{"compound": "orthorhombic CoNi4AlSi4", "space_group": "Cmmm, No. 65", "method": "BLYP", "remark": "doubtful: it includes the strain energy of another functional's geometry", "excess enthalpy over a mechanical mixture of Cmmm CoNi4Al5 and Cmmm CoNi4Si5 [meV per atom]": -17.73}
{"compound": "hexagonal SrAlGe", "space_group": "P-6m2, No. 187", "system": "(11-20) face, 6.5 Å film", "method": "PET-MAD-S 1.6 (machine-learned potential)", "surface energy σ [J m⁻²]": 0.95}
{"compound": "MnP-type palladium monosilicide", "space_group": "Pnma, No. 62", "system": "(100) face, 8.4 Å film", "method": "PBE", "surface energy σ [J m⁻²]": 1.47}
{"compound": "tetragonal lithium thiogallate (LiGaS2)", "space_group": "I-42d, No. 122", "system": "(110) face, 6.0 Å film", "method": "optB88-vdW", "remark": "doubtful: it includes the strain energy of another functional's geometry", "surface energy σ [J m⁻²]": 0.68}
{"compound": "orthorhombic InAl2Sb3", "space_group": "Imm2, No. 44", "system": "(010) face, 20.2 Å film", "method": "HSE06@PBE", "calculated band gap Eg [eV]": 1.16}
{"compound": "monoclinic cesium dihydrogen phosphate (CsH2PO4)", "space_group": "P21/m, No. 11", "measured": "formation enthalpy -374 kcal/mol (298 K)", "method": "PBE", "formation energy [eV per atom]": -1.86}
{"compound": "white tin (tin)", "system": "(100) face, 11.9 Å film", "method": "LDA", "density of electronic states g(E) within roughly 0.2 eV on either side of the Fermi level [states/eV per atom]": 0.561}
{"compound": "orthorhombic FeSbAs", "space_group": "Pmn21, No. 31", "system": "(100) face, 7.6 Å film", "method": "PBEsol", "remark": "doubtful", "work function φ [eV]": 4.35}
{"compound": "YSc3AlN5", "space_group": "Cm", "system": "neutral N interstitial, 30-atom cell, from the pure elements", "method": "PET-OMat-S (machine-learned potential)", "formation energy E_f [eV]": 1.76}
{"compound": "trigonal KTlCl2", "space_group": "P-3m1, No. 164", "method": "PET-OMAD-S (machine-learned potential)", "formation energy [eV per atom]": -1.45}
{"compound": "trigonal Cd3HgS4", "space_group": "P3m1, No. 156", "system": "neutral antisite mercury on the cadmium sublattice (HgCd) (site 3 of 3), 32-atom cell", "method": "PBEsol", "calculated largest eigenvalue gap in the neighborhood of the Fermi level [eV]": 0.427, "calculated electronic gap between occupied and empty levels [eV]": 0.427}
{"compound": "CdMgTe2", "space_group": "P3m1", "system": "neutral Cd vacancy, 36-atom cell, from the pure elements", "method": "MACE-MPA-0+D3(BJ) (machine-learned potential)", "formation energy E_f [eV]": 1.56}
{"compound": "HgZnSSe", "space_group": "P3m1", "system": "(11-20) surface, 8.1 Å film", "method": "HSE06@PBE", "calculated Eg^dir [eV]": 2.281}
{"compound": "monoclinic CdHgZnTe3", "space_group": "Cm, No. 8", "method": "PBE", "cell volume per atom [Å^3/atom]": 34.1}
{"compound": "rhombohedral Ga2Al2SbAs3", "space_group": "R3m, No. 160", "system": "(11-20) face, 10.4 Å film", "method": "PBE", "surface energy σ [J m⁻²]": 0.54}
{"compound": "W2MoReS8", "system": "isolated sheet", "method": "PBE", "remark": "doubtful: it includes the strain energy of another functional's geometry", "formation energy [eV per atom]": -0.69}